Formula  Space group  System  Method  Remark  Result
β-Ga2O3  C2/m  Mg on Ga's site next to S on O's site, in its lowest form at each charge  DD-r2SCAN  the pair may not be bound; not checked against measurements  (+/−) defect level above the top of the valence band 2.70 eV; pressure coefficient of ε(+1/-1) − EV 5 meV/GPa; rate of change with pressure of EC − ET for the (+1/-1) level 40 meV/GPa
ordered Hf₀.₅Zr₀.₅O₂  P1̄, No. 2  Rh on the Hf site, ordered phase of the alloy  r2SCAN with HSE06 band edges  less sure for a partly filled d or f shell; an unsure finite-size correction; the host's gap may be too narrow  (3−/5−) defect level above the top of the valence band 5.03 eV; (3−/5−) defect level below the bottom of the conduction band 0.35 eV
ferroelectric LiNbO3  R3c  Ir on Nb's site  DD-RSH-CAM  spin-orbit coupling matters here, and is left out; less sure for a partly filled d or f shell; a charge may not be stable  (0/−) defect level above the top of the valence band 3.22 eV; (0/−) defect level below the bottom of the conduction band 2.97 eV; (−/2−) defect level above the top of the valence band 3.55 eV; (−/2−) defect level below the bottom of the conduction band 2.64 eV; (2−/3−) defect level above the top of the valence band 5.70 eV; (2−/3−) defect level below the bottom of the conduction band 0.50 eV
luzonite-type Ga₀.₇₅Al₀.₂₅As  -  Pt on the Al site, ordered phase of the alloy  DD-RSH-CAM  spin-orbit coupling matters here, and is left out; less sure for a partly filled d or f shell; a lower state may be missing  (+/0) defect level above the top of the valence band 0.44 eV; (+/0) defect level below the bottom of the conduction band 1.46 eV; (0/−) defect level above the top of the valence band 0.84 eV; (0/−) defect level below the bottom of the conduction band 1.05 eV; (−/2−) defect level above the top of the valence band 1.38 eV; (−/2−) defect level below the bottom of the conduction band 0.51 eV
zinc-blende GaAs  F-43m  C on As's site next to a vacancy of As, net spin 0 μB at charge +2 and 1 μB at charge +1  HSE  one charge is never the lowest (negative U)  (2+/+) defect level above the top of the valence band 0.47 eV; (2+/+) defect level below the bottom of the conduction band 0.88 eV
zinc-blende ZnSe  F-43m  Ba on Zn's site  r2SCAN with HSE06 band edges + a polaron self-interaction correction  may be too deep; the host's gap may be too narrow  (+/0) defect level above the top of the valence band 0.35 eV; (+/0) defect level below the bottom of the conduction band 2.07 eV
β-SiC  -  Au on the Si site, M_tot = 1 μ_B at q = +2, M_tot = 2 μ_B at q = +1  r²SCAN  one charge would lose its carrier to a band; this method missed its lab check  (2+/+) defect level above the top of the valence band -0.08 eV; (2+/+) defect level below the bottom of the conduction band 1.80 eV
Ir atom dissolved interstitially in amorphous Y₂O₃  -  mean over the most stable site of each cell  HSE06 on r2SCAN geometries  not checked against measurements; a learned potential made the glass  (3+/2+) defect level above the top of the valence band 1.85 eV; (2+/+) defect level above the top of the valence band 2.52 eV; (+/−) defect level above the top of the valence band 3.66 eV
baddeleyite-type HfO₂  -  S–H defect pair (S_O–Hᵢ), O site in a shell of 3 Hf, mean radius 2.08 Å, charge states +3 and +2 with net moments of 0 μB and 1 μB respectively  HISS  it has rearranged away from the named sites; one charge is never the lowest (negative U); this method missed its lab check  (3+/2+) defect level above the top of the valence band 2.95 eV; (3+/2+) defect level below the bottom of the conduction band 3.62 eV
rutile GeO2  P42/mnm  Ag on Ge's site, net spin 0 μB at charge +1 and 1 μB at charge 0, in a metastable form at charge +1  HISS  this method missed its lab check  (+/0) defect level above the top of the valence band 1.12 eV; (+/0) defect level below the bottom of the conduction band 3.92 eV
Si-I  -  Au–S defect pair (Au_Si–S_Si), lowest-energy configuration for each charge state  DD-r2SCAN  -  (0/−) defect level above the top of the valence band 0.98 eV; pressure coefficient of ε(0/-1) − EV -5 meV/GPa; rate of change with pressure of EC − ET for the (0/-1) level -12 meV/GPa
ordered Mg₀.₅Zn₀.₅O  Pmc2₁, No. 26  Pt on the Mg site, ordered phase of the alloy  DD-RSH-CAM  spin-orbit coupling matters here, and is left out; less sure for a partly filled d or f shell; the host's gap may be too wide  (3+/2+) defect level above the top of the valence band 0.66 eV; (3+/2+) defect level below the bottom of the conduction band 5.08 eV; (2+/+) defect level above the top of the valence band 2.17 eV; (2+/+) defect level below the bottom of the conduction band 3.57 eV; (+/0) defect level above the top of the valence band 3.38 eV; (+/0) defect level below the bottom of the conduction band 2.36 eV
ZB InP  -  As on the In site, M_tot = 0 μ_B at q = +2, M_tot = 1 μ_B at q = +1  r²SCAN  this method missed its lab check  (2+/+) defect level above the top of the valence band 0.32 eV; (2+/+) defect level below the bottom of the conduction band 0.71 eV
zinc-blende GaP  F4̄3m, No. 216  Ag on the Ga site, M_tot = 3 μ_B at q = +1, M_tot = 2 μ_B at q = 0  HISS  the spin is unsure; this method missed its lab check  (+/0) defect level above the top of the valence band 0.12 eV; (+/0) defect level below the bottom of the conduction band 2.42 eV
alpha-Al₂O₃  R3̄c, No. 167  Si on the Al site, spin magnetic moments of 1 and 0 μB in charge states 0 and -1, respectively, metastable in charge state -1  HSE  one charge is never the lowest (negative U)  (0/−) defect level above the top of the valence band 6.86 eV; (0/−) defect level below the bottom of the conduction band 1.26 eV
ordered Mg₀.₅Zn₀.₅Se  P4̄m2, No. 115  Sn on the Se site, ordered phase of the alloy  DD-RSH-CAM  -  (+/0) defect level above the top of the valence band 1.78 eV; (+/0) defect level below the bottom of the conduction band 1.97 eV; (0/−) defect level above the top of the valence band 2.57 eV; (0/−) defect level below the bottom of the conduction band 1.18 eV
Sc substitutional at the Hf site of freestanding single-layer 1T-HfS₂  -  -  HSE  depends on the cell's size; such values missed their lab check  (+/0) defect level above the top of the valence band 0.16 eV; (+/0) defect level below the bottom of the conduction band 2.02 eV; position of the +1/0 defect transition level relative to E_vac -6.89 eV
Al on Sn's site in free-standing monolayer SnSe (puckered)  -  -  r2SCAN+rVV10 + spin-orbit coupling  such values missed their lab check  (+/0) defect level above the top of the valence band 0.81 eV; (+/0) defect level below the bottom of the conduction band 0.49 eV; position of the +1/0 defect transition level relative to E_vac -3.83 eV
2H-MoS₂  -  C on the S site, M_tot = 0 μ_B at q = 0, M_tot = 1 μ_B at q = -1  HSE  -  (0/−) defect level above the top of the valence band 0.59 eV; (0/−) defect level below the bottom of the conduction band 0.74 eV
ordered Mg₀.₇₅Cd₀.₂₅Te  P4̄3m, No. 215  W on the Mg site, ordered phase of the alloy  DD-RSH-CAM  spin-orbit coupling matters here, and is left out; less sure for a partly filled d or f shell  (2+/+) defect level above the top of the valence band 1.03 eV; (2+/+) defect level below the bottom of the conduction band 2.33 eV; (+/0) defect level above the top of the valence band 1.75 eV; (+/0) defect level below the bottom of the conduction band 1.60 eV; (0/−) defect level above the top of the valence band 2.76 eV; (0/−) defect level below the bottom of the conduction band 0.59 eV
wurtzite AlN  -  C–vacancy defect pair (C_N–V_Al), M_tot = 1 μ_B at q = -1, M_tot = 0 μ_B at q = -2  HISS  one charge is never the lowest (negative U); this method missed its lab check  (−/2−) defect level above the top of the valence band 2.90 eV; (−/2−) defect level below the bottom of the conduction band 3.72 eV
diamond (C)  -  substitutional Na, M_tot = 2 μ_B at q = -1, M_tot = 1 μ_B at q = -2  HSE  the spin is unsure  (−/2−) defect level above the top of the valence band 4.06 eV; (−/2−) defect level below the bottom of the conduction band 1.23 eV
rhombohedral LaAlO3  R-3c  Mn on Al's site  r2SCAN with HSE06 band edges  less sure for a partly filled d or f shell; r2SCAN misplaces the host's 4f levels; the host's gap may be too narrow; this method missed its lab check  (+/0) defect level above the top of the valence band 3.12 eV; (+/0) defect level below the bottom of the conduction band 2.20 eV; (0/−) defect level above the top of the valence band 3.81 eV; (0/−) defect level below the bottom of the conduction band 1.51 eV
wurtzite BeO  P63mc  Sc on Be's site  G₀W₀@r2SCAN + r2SCAN relaxation energies  less sure for a partly filled d or f shell; an unsure finite-size correction; a charge may not be stable; the host's gap may be too narrow; not converged with the cell's size; not checked against measurements  (2−/3−) defect level above the top of the valence band 9.96 eV
Ti atom dissolved interstitially in amorphous LaAlO₃  -  mean over the most stable site of each cell  r2SCAN+rVV10 on r2SCAN geometries  not checked against measurements; a learned potential made the glass  (4+/3+) defect level above the top of the valence band 2.51 eV; (3+/2+) defect level above the top of the valence band 3.22 eV
2H-MoTe₂  -  Be on the Mo site  r2SCAN+rVV10 with HSE06 band edges  not converged with the cell's size  (+/0) defect level above the top of the valence band 0.22 eV; (+/0) defect level below the bottom of the conduction band 0.97 eV
tetragonal BaTiO₃  P4mm, No. 99  Ca on the Ti site  DD-RSH-CAM  the perfect host is probably unstable at 0 K; a charge may not be stable; set by a bond between the host's own atoms, which hardly bind the guest  (0/−) defect level above the top of the valence band 1.04 eV; (0/−) defect level below the bottom of the conduction band 3.27 eV
single Ga-for-B substitution adjacent to adsorbed atomic hydrogen in a monolayer of hexagonal BN in vacuum  -  -  rev-vdW-DF2  such values missed their lab check  (+/0) defect level above the top of the valence band 0.28 eV; position of the +1/0 defect transition level relative to E_vac -5.69 eV; (0/−) defect level above the top of the valence band 1.82 eV; position of the 0/-1 defect transition level relative to E_vac -4.15 eV
wurtzite GaN  P6₃mc, No. 186  P–vacancy defect pair (P_N–V_N), M_tot = 1 μ_B at q = 0, M_tot = 0 μ_B at q = -1  DD-r2SCAN  -  (0/−) defect level above the top of the valence band 3.12 eV; (0/−) defect level below the bottom of the conduction band 0.57 eV
Mn atom dissolved interstitially in amorphous InGaZnO₄  -  mean over the most stable site of each cell  HSE06 on r2SCAN geometries  not checked against measurements; a learned potential made the glass  (4+/3+) defect level above the top of the valence band 0.65 eV
alpha-quartz SiO2  P3221  C on Si's site next to interstitial F, net spin 1 μB at charge -2 and 0 μB at charge -3  DD-r2SCAN  it has rearranged away from the named sites; the pair isn't bound at some charges; an unsure charge correction  (2−/3−) defect level above the top of the valence band 9.24 eV; (2−/3−) defect level below the bottom of the conduction band 1.34 eV
additional Cd atom in porous low-k organosilicate (SiCOH) containing two CH3 groups for every three Si  -  mean over the most stable site of each cell  DD-PBE0 on r2SCAN geometries  not checked against measurements; the glass is a bond-switching model  (2+/+) defect level above the top of the valence band 4.31 eV; (+/0) defect level above the top of the valence band 4.80 eV